Simulation summary

rVV10 predicts that an isolated sheet of triclinic Re2SSe2Te (space group P-1) (2 layers) has an ionization potential of 5.1 eV. PET-OMAD-S (machine-learned potential) gives neutral interstitial Ge in monoclinic BiCGeSc4 (space group P21/m) (28-atom cell, from the pure elements) a formation energy of 0.8 eV. MACE-MPA-0 (machine-learned potential) gives a Ba substitutional on Sr in monoclinic SrCuZn3 intermetallic (space group C2/c) (1 in 6) a substitution energy E_sub of 0.2 eV. r2SCAN gives a Ti substitutional in epsilon-iron (1 in 36) (remark: doubtful) a density of states N(E) averaged over approximately EF ± 0.4 eV of 1.019 states/eV per atom, a spin polarization around the Fermi energy of -69.73 % and a largest on-site spin moment of 2.644 μ_B. PET-MAD-S 1.6 (machine-learned potential) gives the (11-20) surface plane of hexagonal molybdenum gallium boride (Mo2GaB) (space group P63/mmc) (4.6 Å film) a surface energy γ of 2.8 J/m2. PBEsol predicts that Nb2Pt9Au (space group P4/mmm) has a density of states N(E) averaged over approximately EF ± 0.4 eV of 0.521 states/eV per atom. PBEsol predicts that monoclinic hafnium niobium carbide (HfNbC) (space group Cm) has a density of 10.64 g/cm3, a mean distance to the closest neighbouring atom of 2.195 Å, a unit-cell edge length a of 5.527 Å, a b lattice parameter of 9.426 Å, a unit cell dimension c of 5.099 Å and a ∠(a, c) of the conventional cell of 92.16 deg. LDA predicts that N substituting for O (site 5 of 7) in Mg4Zn3O7 (space group R3m) (14.3% N) (remark: doubtful: the moment doesn't fit the electron count, so bands are partly filled on this k-mesh) has a total spin magnetic moment of the cell of 0.640 μ_B and a largest on-site spin moment of 0.575 μ_B. HSE06 gives a Cd substitutional on Au in orthorhombic Y2Au intermetallic (space group Pnma) (1 in 8) (remark: doubtful: it includes the strain energy of another functional's geometry) a substitution energy E_sub of 1.4 eV. HISS predicts that neutral N in an interstitial position in tetragonal calcium tin antimonide (Ca5Sn2Sb) (space group I4/mcm) (32-atom cell) has a density of states N(E) averaged over approximately EF ± 0.4 eV of 0.168 states/eV per atom. HSE06 gives neutral H in an interstitial position in cubic Pt7Ag intermetallic (space group Fm-3m) (32-atom cell, Pt-rich) (remark: doubtful: it includes the strain energy of another functional's geometry) a formation energy of 0.3 eV. MACE-MPA-0 (machine-learned potential) predicts that the (001) surface of Mg8Rh2Au (space group C2/m) (12.4 Å film) has a surface energy γ of 1.0 J/m2.